DFT results

clean (010) face of orthorhombic NiSi (Pnma, shortest axis b), Al atom (bonded to C and 2 Cl, and to Si of the surface) of intact adsorbed AlMeCl2, θ = 0.89 nm⁻² by r2SCAN+rVV10 (remark: the thin slab distorts; the surface is metastable, as it has a lower form; at best metastable, as a reacted form is lower) -> r(Al-C) 1.94 angstrom, distance from Al to its nearest bonded Cl neighbour 2.23 angstrom, maximum Al–Cl bond length 2.33 angstrom, Al–Si bond length to the surface 2.49 angstrom, height above the topmost non-hydrogen atom of the adsorbate-free surface 2.3 angstrom